Calculated properties

| formula | symmetry | case | functional | DOS within ~0.4 eV of EF [states/eV per atom] |
|---|---|---|---|---|
| V5B2P | I4/mcm | neutral H interstitial, 32-atom cell | vdW-DF-cx | 0.383 |